DFT results

At the GGA-PBEsol level, tetragonal NaLi<sub>2</sub>BrI<sub>2</sub> (I4/mmm, #139) shows a static dielectric constant of 15.7.